Calculated properties

When ZrTiSe4 in P2/c is calculated with HSE06 hybrid DFT (remark: doubtful: the step to a band edge, which was taken from another method's bands, may not hold here), the theoretical band gap is 0.00 eV.
When Ca2GePd2 in Fdd2, orthorhombic (+1% biaxial strain in (100), no Poisson relaxation) is calculated with DFT (PBE), the theoretical band gap is 0.00 eV.